DFT results

| Compound | System | Method | Remark | Result |
|---|---|---|---|---|
| hydroxylated m-ZrO2(-111) with 4.5 bridging OH/nm² | reaction O-H* + HfCp(OMe)3 → O-Hf(C5H5)(OMe)2* + MeOH (HfCp(OMe)3 = (cyclopentadienyl)trimethoxohafnium), A = 1.33 nm², P = 10 Pa | transition-state theory on ωB97M-V//r2SCAN+rVV10 | r2SCAN+rVV10 missed its lab check on sticking probabilities; a lower path may exist; includes a rearrangement of the surface; with estimated vibrations | log10 of the net rate per site in s⁻¹ at 150 °C, ignoring competing reactions -2.0; log10 of the net rate per site in s⁻¹ at 250 °C, ignoring competing reactions 0.6; log10 of the net rate per site in s⁻¹ at 350 °C, ignoring competing reactions 2.3; log10 of the net rate per site in s⁻¹ at 450 °C, ignoring competing reactions 3.5 |
| W (110), bare | reaction MoO2Cl2 → MoOCl2* + O* at a full inhibitor layer of butylphosphonic acid (bound by BuPO3H2 → PC4H10O3* + ½ H2; 5.4 per nm²), A = 1.48 nm², P = 10 Pa | transition-state theory on rev-vdW-DF2//r2SCAN+rVV10 | not checked against measurements; a higher saddle may lie on the way; from a constrained structure, not a true saddle; its electronic state is in doubt; other bonds change too; the adsorbed precursor is ionized, so this holds only at about one per cell; the inhibitors move aside, over an unknown barrier; the product can fall back, so it assumes a further step that takes 1 s; the top may be a constrained point on the way into the layer; with estimated vibrations | log10 of the net rate per site in s⁻¹ at 250 °C, ignoring competing reactions -13.6; log10 of the net rate per site in s⁻¹ at 400 °C, ignoring competing reactions -10.8; log10 of the net rate per site in s⁻¹ at 550 °C, ignoring competing reactions -10.6 |
| Cu (111), bare | reaction pyrrole → NC4H4* + H* (by N-H scission), A = 0.88 nm², P = 10 Pa | transition-state theory on optB88-vdW//r2SCAN+rVV10 | r2SCAN+rVV10 missed its lab check on sticking probabilities; assumes that the H is carried off | log10 of the net rate per site in s⁻¹ at 150 °C, ignoring competing reactions -5.0; log10 of the net rate per site in s⁻¹ at 250 °C, ignoring competing reactions -3.9; log10 of the net rate per site in s⁻¹ at 350 °C, ignoring competing reactions -3.1; log10 of the net rate per site in s⁻¹ at 450 °C, ignoring competing reactions -2.5 |
| amorphous HfO2 with 6.7 OH per nm² | reaction Hf(NEtMe)4 → HfC12H32N4(H)* (in which the surface's O-H bond parts, with what it took from the surface in brackets; Hf(NEtMe)4 = tetrakis(ethylmethylamido)hafnium) at a full inhibitor layer of aniline (bound by aniline + OH* → C6H6N* + H2O; 4.2 per nm²), less one molecule per cell,, 1.19 nm² cell, gas at 10 Pa | transition-state theory on r2SCAN+rVV10 | not checked against measurements; crowded by its periodic images; one patch of a glass that a learned potential made; the product can fall back, so it assumes a further step that takes 1 s; with estimated vibrations | log10 of the net rate per site in s⁻¹ at 150 °C, ignoring competing reactions -5.6; log10 of the net rate per site in s⁻¹ at 250 °C, ignoring competing reactions -8.4; log10 of the net rate per site in s⁻¹ at 350 °C, ignoring competing reactions -10.3 |
| clean TiN(100) | reaction benzotriazole → C6H4N3* + H* (by N-H scission, with the H going to the surface's N), A = 1.16 nm², P = 10 Pa | transition-state theory on rev-vdW-DF2//r2SCAN+rVV10 | this method missed its lab check on sticking probabilities; the product can fall back, so it assumes a further step that takes 1 s; with estimated vibrations | log10 of the net rate per site in s⁻¹ at 150 °C, ignoring competing reactions 1.0; log10 of the net rate per site in s⁻¹ at 250 °C, ignoring competing reactions -1.0; log10 of the net rate per site in s⁻¹ at 350 °C, ignoring competing reactions -3.0; log10 of the net rate per site in s⁻¹ at 450 °C, ignoring competing reactions -4.5 |
| amorphous Ta2O5 with 4.7 OH per nm² | reaction O-H* + Hf(NMe2)4 → O-Hf(NMe2)3* + HNMe2 (Hf(NMe2)4 = tetrakis(dimethylamido)hafnium) at a full inhibitor layer of ethanol (bound by EtOH + OH* → C2H5O* + H2O; 4.7 per nm²), less one molecule per cell,, 1.27 nm² cell, gas at 10 Pa | transition-state theory on rev-vdW-DF2//r2SCAN+rVV10 | not checked against measurements; an upper limit; one patch of a glass that a learned potential made; the slab has a lower form; with estimated vibrations | log10 of the net rate per site in s⁻¹ at 150 °C, ignoring competing reactions 4.1; log10 of the net rate per site in s⁻¹ at 250 °C, ignoring competing reactions 4.1; log10 of the net rate per site in s⁻¹ at 350 °C, ignoring competing reactions 4.0 |
| β-Si3N4(0001) with mixed OH/NH termination (6.0 and 6.0 groups per nm², respectively) | reaction Ru(acac)2(CO)2 → Ru(acac)2(CO)* + CO (Ru(acac)2(CO)2 = bis(acetylacetonato)dicarbonylruthenium), A = 1.50 nm², P = 10 Pa | transition-state theory on rev-vdW-DF2//r2SCAN+rVV10 | this method missed its lab check on sticking probabilities; a lower path may exist; the saddle may be that of another motion; the slab has a lower form; with estimated vibrations | log10 of the net rate per site in s⁻¹ at 150 °C, ignoring competing reactions -19.1; log10 of the net rate per site in s⁻¹ at 250 °C, ignoring competing reactions -16.0; log10 of the net rate per site in s⁻¹ at 350 °C, ignoring competing reactions -13.8; log10 of the net rate per site in s⁻¹ at 450 °C, ignoring competing reactions -12.2 |
| Ru (0001), bare | reaction Mo(NMe2)4 → Mo(NMe2)3* + NMe2* (Mo(NMe2)4 = tetrakis(dimethylamido)molybdenum), A = 1.01 nm², P = 10 Pa | transition-state theory on optB88-vdW//r2SCAN+rVV10 | r2SCAN+rVV10 missed its lab check on sticking probabilities; a structure isn't fully relaxed; crowded by its periodic images; the path was followed in a higher electronic state; with estimated vibrations | log10 of the net rate per site in s⁻¹ at 150 °C, ignoring competing reactions 4.2; log10 of the net rate per site in s⁻¹ at 250 °C, ignoring competing reactions 4.1; log10 of the net rate per site in s⁻¹ at 350 °C, ignoring competing reactions 4.1; log10 of the net rate per site in s⁻¹ at 450 °C, ignoring competing reactions 4.1 |